Simulation summary

When Au3NbTe4 in P-43m is calculated with r2SCAN+rVV10, the largest phonon frequency in the Brillouin zone is 232 cm^-1, the highest long-wavelength LO phonon frequency ωLO is 226 cm^-1, the average phonon wavenumber is 113 cm^-1, the ΘD from the first moment of the phonon DOS is 217 K, the largest phonon band gap is 56 cm^-1 and the zero-point energy is 21.1 meV/atom.
We ran DFT-r2SCAN on InAlRuO6 in P-31c (remark: may be too low, without LO-TO splitting) and found that its largest phonon frequency in the Brillouin zone is 740 cm^-1.
When YAgSeS in Cmm2 is calculated with DFT-r2SCAN, the largest phonon frequency in the Brillouin zone is 313 cm^-1, the highest long-wavelength LO phonon frequency ωLO is 306 cm^-1, the average phonon wavenumber is 141 cm^-1, the ΘD from the first moment of the phonon DOS is 271 K, the largest phonon band gap is 0 cm^-1 and the zero-point energy is 26.2 meV/atom.
When Na4Sn2Si3O12 in R-3c is calculated with DFT-r2SCAN, the largest phonon frequency in the Brillouin zone is 1122 cm^-1, the highest long-wavelength LO phonon frequency ωLO is 1122 cm^-1, the average phonon wavenumber is 409 cm^-1, the ΘD from the first moment of the phonon DOS is 785 K, the largest phonon band gap is 263 cm^-1 and the zero-point energy is 76.1 meV/atom.
We ran DFT-r2SCAN on Rb2LiVO4 in Cmc2_1 and found that its largest phonon frequency in the Brillouin zone is 908 cm^-1, its highest long-wavelength LO phonon frequency ωLO is 907 cm^-1, its average phonon wavenumber is 327 cm^-1, its ΘD from the first moment of the phonon DOS is 628 K, its largest phonon band gap is 246 cm^-1 and its zero-point energy is 60.9 meV/atom.
When orthorhombic CuGeO3 in Pmma is calculated with r2SCAN+rVV10, the largest phonon frequency in the Brillouin zone is 868 cm^-1, the average phonon wavenumber is 391 cm^-1, the ΘD from the first moment of the phonon DOS is 750 K, the largest phonon band gap is 83 cm^-1, the zero-point energy is 72.7 meV/atom and the cv at 298 K is 0.494 J/g·K.
We ran DFT-r2SCAN on Na3IrO4 in Cmmm and found that its largest phonon frequency in the Brillouin zone is 686 cm^-1, its highest long-wavelength LO phonon frequency ωLO is 686 cm^-1, its average phonon wavenumber is 331 cm^-1, its ΘD from the first moment of the phonon DOS is 634 K, its largest phonon band gap is 0 cm^-1 and its zero-point energy is 61.5 meV/atom.
We ran r2SCAN+rVV10 on SrHPO3·H2O in P2_1/c and found that its largest phonon frequency in the Brillouin zone is 3448 cm^-1, its highest long-wavelength LO phonon frequency ωLO is 3448 cm^-1, its average phonon wavenumber is 814 cm^-1, its ΘD from the first moment of the phonon DOS is 1561 K, its largest phonon band gap is 845 cm^-1 and its zero-point energy is 151.4 meV/atom.